Relaxed structures from a DFT study of perovskite SrZrO3 with 1 In for Zr and 1 Nb for Zr in 8 formula units; lowest arrangement found, stress-free

They can include metastable forms, forms that only their symmetry keeps from distorting, and reference structures, such as a clean host or a free molecule. Many lattices were held, and may come from another functional. Learned potentials proposed many of the starting structures, and made any amorphous part.

A crystal, started in the perovskite structure (InNbSr8Zr6O24), relaxed in PBEsol with the lattice free:
{"group": "P-1", "cell": {"a": 8.141, "b": 8.163, "c": 8.183, "alpha": 89.46, "beta": 89.98, "gamma": 89.94}, "sites": [["In", "1g", 0, 0.5, 0.5], ["Nb", "1c", 0, 0.5, 0], ["O", "2i", 0.0354, 0.2572, 0.0344], ["O", "2i", 0.0386, 0.5357, 0.2332], ["O", "2i", 0.0418, 0.035, 0.752], ["O", "2i", 0.0434, 0.7543, 0.5353], ["O", "2i", 0.2427, 0.5252, 0.9562], ["O", "2i", 0.249, 0.9525, 0.0306], ["O", "2i", 0.2506, 0.0304, 0.45], ["O", "2i", 0.2544, 0.4491, 0.5255], ["O", "2i", 0.4572, 0.7505, 0.537], ["O", "2i", 0.4575, 0.0377, 0.7504], ["O", "2i", 0.4605, 0.2509, 0.0391], ["O", "2i", 0.4627, 0.5385, 0.2478], ["Sr", "2i", 0.2469, 0.273, 0.2658], ["Sr", "2i", 0.2483, 0.7617, 0.2743], ["Sr", "2i", 0.2486, 0.264, 0.7646], ["Sr", "2i", 0.2489, 0.7686, 0.7605], ["Zr", "1a", 0, 0, 0], ["Zr", "1b", 0, 0, 0.5], ["Zr", "1d", 0.5, 0, 0], ["Zr", "1e", 0.5, 0.5, 0], ["Zr", "1f", 0.5, 0, 0.5], ["Zr", "1h", 0.5, 0.5, 0.5]]}

A crystal, started in the perovskite structure (InNbSr8Zr6O24), relaxed in r2SCAN+rVV10 with the lattice free:
{"group": "P-1", "cell": {"a": 8.163, "b": 8.18, "c": 8.198, "alpha": 89.61, "beta": 89.99, "gamma": 89.95}, "sites": [["In", "1g", 0, 0.5, 0.5], ["Nb", "1c", 0, 0.5, 0], ["O", "2i", 0.0345, 0.2575, 0.0335], ["O", "2i", 0.0363, 0.5346, 0.2336], ["O", "2i", 0.0407, 0.0339, 0.752], ["O", "2i", 0.0414, 0.7538, 0.534], ["O", "2i", 0.2425, 0.5253, 0.9585], ["O", "2i", 0.2489, 0.9543, 0.0306], ["O", "2i", 0.2506, 0.03, 0.4519], ["O", "2i", 0.2538, 0.4522, 0.5249], ["O", "2i", 0.4587, 0.0377, 0.7504], ["O", "2i", 0.459, 0.7505, 0.537], ["O", "2i", 0.4619, 0.251, 0.0392], ["O", "2i", 0.4645, 0.5385, 0.2478], ["Sr", "2i", 0.2468, 0.2714, 0.2652], ["Sr", "2i", 0.248, 0.7605, 0.2728], ["Sr", "2i", 0.2483, 0.2635, 0.7625], ["Sr", "2i", 0.2486, 0.7664, 0.7594], ["Zr", "1a", 0, 0, 0], ["Zr", "1b", 0, 0, 0.5], ["Zr", "1d", 0.5, 0, 0], ["Zr", "1e", 0.5, 0.5, 0], ["Zr", "1f", 0.5, 0, 0.5], ["Zr", "1h", 0.5, 0.5, 0.5]]}

A crystal, started in the perovskite structure (InNbSr8Zr6O24), relaxed in LDA with the lattice free:
{"group": "P-1", "cell": {"a": 8.069, "b": 8.095, "c": 8.113, "alpha": 89.39, "beta": 89.98, "gamma": 89.94}, "sites": [["In", "1g", 0, 0.5, 0.5], ["Nb", "1c", 0, 0.5, 0], ["O", "2i", 0.0371, 0.2571, 0.0353], ["O", "2i", 0.0396, 0.5367, 0.2338], ["O", "2i", 0.0436, 0.0361, 0.7519], ["O", "2i", 0.0441, 0.7539, 0.5366], ["O", "2i", 0.2428, 0.5263, 0.9547], ["O", "2i", 0.249, 0.9497, 0.0314], ["O", "2i", 0.2506, 0.0304, 0.4475], ["O", "2i", 0.254, 0.4481, 0.5261], ["O", "2i", 0.4555, 0.0388, 0.7503], ["O", "2i", 0.4563, 0.7504, 0.5385], ["O", "2i", 0.4583, 0.2508, 0.0405], ["O", "2i", 0.4616, 0.5401, 0.2478], ["Sr", "2i", 0.2465, 0.2744, 0.2667], ["Sr", "2i", 0.248, 0.762, 0.2757], ["Sr", "2i", 0.2486, 0.2652, 0.7661], ["Sr", "2i", 0.249, 0.77, 0.7615], ["Zr", "1a", 0, 0, 0], ["Zr", "1b", 0, 0, 0.5], ["Zr", "1d", 0.5, 0, 0], ["Zr", "1e", 0.5, 0.5, 0], ["Zr", "1f", 0.5, 0, 0.5], ["Zr", "1h", 0.5, 0.5, 0.5]]}

A crystal, started in the perovskite structure (InNbSr8Zr6O24), loosely relaxed in PBEsol with the lattice free:
{"group": "P-1", "cell": {"a": 8.151, "b": 8.168, "c": 8.171, "alpha": 89.47, "beta": 89.98, "gamma": 89.91}, "sites": [["In", "1c", 0, 0.5, 0], ["Nb", "1h", 0.5, 0.5, 0.5], ["O", "2i", 0.0357, 0.7496, 0.5396], ["O", "2i", 0.0388, 0.5402, 0.257], ["O", "2i", 0.0418, 0.0388, 0.7485], ["O", "2i", 0.0437, 0.2438, 0.0395], ["O", "2i", 0.2514, 0.9491, 0.0291], ["O", "2i", 0.2514, 0.024, 0.4487], ["O", "2i", 0.2571, 0.5322, 0.9539], ["O", "2i", 0.2598, 0.4593, 0.5273], ["O", "2i", 0.4559, 0.0335, 0.7485], ["O", "2i", 0.4569, 0.2501, 0.0335], ["O", "2i", 0.4638, 0.5312, 0.2598], ["O", "2i", 0.4644, 0.7413, 0.532], ["Sr", "2i", 0.2442, 0.2663, 0.7764], ["Sr", "2i", 0.2458, 0.7682, 0.7658], ["Sr", "2i", 0.2459, 0.2703, 0.2594], ["Sr", "2i", 0.247, 0.7599, 0.2659], ["Zr", "1a", 0, 0, 0], ["Zr", "1b", 0, 0, 0.5], ["Zr", "1d", 0.5, 0, 0], ["Zr", "1e", 0.5, 0.5, 0], ["Zr", "1f", 0.5, 0, 0.5], ["Zr", "1g", 0, 0.5, 0.5]]}
